PBE gives Al$_2$Cu$_2$Pt [C2/m] (remark: without LO-TO splitting) a highest-frequency Γ mode without LO–TO splitting of 304 cm⁻¹.